First-principles data

We ran DFT (PBEsol) on Li replacing Hg in HgGeN₂ in P3m1 (Li doping level: 11.1%) and found that its lattice constant a is 3.236 angstrom, its c lattice constant is 5.905 angstrom, its avg. dopant–NN distance (4 neighbors) is 2.059 angstrom and its relative change in volume per atom is -2.422 %.
We ran PBE+D3(BJ) on Nb replacing Hf (site 2 of 3) in ZrHf₃S₇Se in P1 (1 out of 6) and found that its lattice constant a is 3.597 angstrom, its cell parameter along the b axis is 6.229 angstrom, its c lattice constant is 12.12 angstrom, its avg. dopant–NN distance (6 neighbors) is 2.501 angstrom and its relative change in volume per atom is -2.028 %.